DFT results

Within r2SCAN+rVV10, the ligand transfer F* + SiHCl(CH3)2 → Cl* + SiHF(CH3)2, which hands Cl to a top Al atom (originally bonded to 2 O and 2 F) on fluorinated α-Al2O3(0001) with 10.2 F/nm² (1.37 nm^2 surface supercell) (remark: the starting site has a lower form) is found to have a Bader charge of the reacting Al atom at the transition state of 2.58 e, a Bader charge of the reacting F atom at the transition state of -0.90 e, a Bader charge of the reacting Si atom at the transition state of 2.88 e and a Bader charge of the reacting Cl atom at the transition state of -0.76 e.